{"formula": "amorphous In-Ga-Zn oxide (In:Ga:Zn = 10:1:1)", "case": "In atom (bonded to 5 O; 3.56 Å from the defect) at an O vacancy holding one H (charge -1; as H on metal; the missing O was bonded to 4 In; nearest metals In at 2.2 Å, In at 2.2 Å, In at 2.2 Å, In at 2.3 Å and In at 3.6 Å)", "xc": "r2SCAN", "remark": "not checked against measurements; a learned potential made the glass; it may ionize in a larger cell; metals trap two of the electrons, and in HSE06 such forms are almost never as stable as charge +1; without the cell's charged background, about 0.2 eV higher per unit of positive charge; with the core hole its sign may differ", "initial-state In 1s core-level binding energy shift relative to the In average in the defect-free film [eV]": 0.20, "ΔE_B(In 1s, initial state) with respect to the same site in the defect-free cell [eV]": -0.11}
{"formula": "a-In–Ga–Zn–O with cation ratio In:Ga:Zn = 3:1:1", "case": "In atom (with a share of the trapped electrons; neighbours O at 2.06, 2.27, 2.27 and 2.65 Å; nearest metal Ga at 2.91 Å; 3.59 Å from the defect) at interstitial H (charge -1; as a hydroxyl; nearest metals Ga at 2.4 Å, Zn at 2.7 Å, Ga at 2.8 Å, Zn at 2.8 Å and Zn at 3.0 Å)", "xc": "r2SCAN", "remark": "not checked against measurements; a learned potential made the glass; it may ionize in a larger cell; metals trap two of the electrons, and in HSE06 such forms are almost never as stable as charge +1; includes a lasting rearrangement of the glass; without the cell's charged background, about 0.2 eV higher per unit of positive charge; with the core hole its sign may differ", "initial-state In 1s core-level binding energy shift relative to the In average in the defect-free film [eV]": -0.03, "ΔE_B(In 1s, initial state) with respect to the same site in the defect-free cell [eV]": 0.04}
{"formula": "low-density a-InGaZnO₄ (ρ = 5.53 g/cm³)", "case": "In atom (neighbours O at 2.11, 2.17, 2.18 and 2.27 Å; H at 1.81 Å; nearest metal Zn at 3.00 Å; 1.81 Å from the defect) at an O vacancy holding two H (charge 0; as two H on metals; the missing O was bonded to 4 In; nearest metals In at 2.1 Å, In at 2.3 Å, In at 2.3 Å, In at 2.5 Å and Zn at 3.5 Å)", "xc": "r2SCAN", "remark": "not checked against measurements; a learned potential made the glass; the structure isn't a minimum in HSE06; with the core hole its sign may differ", "initial-state In 1s core-level binding energy shift relative to the In average in the defect-free film [eV]": 0.29, "ΔE_B(In 1s, initial state) with respect to the same site in the defect-free cell [eV]": -0.10}
{"formula": "amorphous In-Ga-Zn oxide (In:Ga:Zn = 2:1:1)", "case": "In atom (bonded to 5 O; to 6 O without the defect; 2.13 Å from the defect) at an O vacancy (charge 0; the missing O was bonded to 3 In and 1 Zn; nearest metals Zn at 1.7 Å, In at 2.1 Å, In at 2.1 Å, In at 2.6 Å and In at 3.5 Å)", "xc": "r2SCAN", "remark": "not checked against measurements; a learned potential made the glass; with the core hole its sign may differ", "initial-state In 1s core-level binding energy shift relative to the In average in the defect-free film [eV]": -0.01, "ΔE_B(In 1s, initial state) with respect to the same site in the defect-free cell [eV]": 0.34}
{"formula": "a-In–Ga–Zn–O with cation ratio In:Ga:Zn = 2:3:1", "case": "In atom (neighbours O at 2.07, 2.09, 2.18 and 2.27 Å; H at 1.79 Å; nearest metal Ga at 3.04 Å; 1.79 Å from the defect) at interstitial H (charge -1; as H on metal; nearest metals In at 1.8 Å, In at 2.1 Å, Ga at 2.9 Å, In at 3.0 Å and Ga at 3.4 Å)", "xc": "r2SCAN", "remark": "not checked against measurements; a learned potential made the glass; usually not the lowest form at this charge; without the cell's charged background, about 0.2 eV higher per unit of positive charge; with the core hole its sign may differ", "initial-state In 1s core-level binding energy shift relative to the In average in the defect-free film [eV]": -0.24, "ΔE_B(In 1s, initial state) with respect to the same site in the defect-free cell [eV]": -0.24}
{"formula": "amorphous In-Zn oxide (In:Zn = 5:1)", "case": "In atom (with a share of the trapped electrons; neighbours O at 2.16, 2.18, 2.26, 2.33 and 2.62 Å; nearest metal In at 2.76 Å; 2.53 Å from the defect) at interstitial H (charge -1; as a hydroxyl; nearest metals In at 2.5 Å, In at 2.6 Å, In at 2.6 Å, In at 2.7 Å and In at 3.0 Å)", "xc": "r2SCAN", "remark": "not checked against measurements; a learned potential made the glass; it may ionize in a larger cell; metals trap two of the electrons, and in HSE06 such forms are almost never as stable as charge +1; includes a lasting rearrangement of the glass; without the cell's charged background, about 0.2 eV higher per unit of positive charge; with the core hole its sign may differ", "initial-state In 1s core-level binding energy shift relative to the In average in the defect-free film [eV]": 0.27, "ΔE_B(In 1s, initial state) with respect to the same site in the defect-free cell [eV]": 0.71}
{"formula": "amorphous indium gallium oxide with an atomic In:Ga ratio of 3:1", "case": "In atom (bonded to 6 O; 3.67 Å from the defect) at an O vacancy holding one H (charge -1; as H on metal; the missing O was bonded to 3 In and 1 Ga; nearest metals Ga at 1.3 Å, In at 1.7 Å, In at 2.6 Å, In at 2.6 Å and In at 3.7 Å)", "xc": "r2SCAN", "remark": "not checked against measurements; a learned potential made the glass; metals trap two of the electrons, and in HSE06 such forms are almost never as stable as charge +1; without the cell's charged background, about 0.2 eV higher per unit of positive charge; with the core hole its sign may differ", "initial-state In 1s core-level binding energy shift relative to the In average in the defect-free film [eV]": -0.26, "ΔE_B(In 1s, initial state) with respect to the same site in the defect-free cell [eV]": 0.07}
{"formula": "a-In–Ga–Zn–O with cation ratio In:Ga:Zn = 1:1:2", "case": "In atom (bonded to 5 O; 2.85 Å from the defect) at interstitial H (charge -1; as a hydroxyl; nearest metals In at 2.5 Å, In at 2.6 Å, Zn at 2.6 Å, Zn at 2.8 Å and In at 2.9 Å)", "xc": "r2SCAN", "remark": "not checked against measurements; a learned potential made the glass; metals trap two of the electrons, and in HSE06 such forms are almost never as stable as charge +1; without the cell's charged background, about 0.2 eV higher per unit of positive charge; with the core hole its sign may differ", "initial-state In 1s core-level binding energy shift relative to the In average in the defect-free film [eV]": 0.17, "ΔE_B(In 1s, initial state) with respect to the same site in the defect-free cell [eV]": 0.10}